Experimentally, Na (Im-3m) has a shear modulus of 2.53 GPa, a Young's modulus of 6.8 GPa (bcc), a C11 of 7.3 GPa (300 K) and a C12 of 6.1 GPa (single crystal, 300 K). DFT (r2SCAN) predicts that body-centered cubic Na has a near-Fermi-level density of states (DOS, window half-width ≈ 0.2 eV) of 0.443 states/eV per atom, an average Fermi velocity of 11.20 10⁵ m/s, a G_Hill of 2.86 GPa, a modulus of elasticity (Hill average) of 7.64 GPa, an elastic constant C11 of 8.76 GPa and an elastic constant C12 of 7.18 GPa.
DFT (LDA) gives GeHfCSn (P3m1) a near-Fermi-level density of states (DOS, window half-width ≈ 0.2 eV) of 0.568 states/eV per atom.
DFT (PBEsol) predicts that TiTaNb2N4 (P3m1) (+3% biaxial strain in the (0001) plane) has a near-Fermi-level density of states (DOS, window half-width ≈ 0.2 eV) of 0.333 states/eV per atom, a strain energy Es of 39.78 meV atom⁻¹ and an average of the two in-plane principal stresses (tension taken as positive) of 19.85 GPa.
DFT (PBEsol) predicts that K2AgGaH6 (Fm-3m) (at 3 GPa) has a near-Fermi-level density of states (DOS, window half-width ≈ 0.2 eV) of 0.095 states/eV per atom.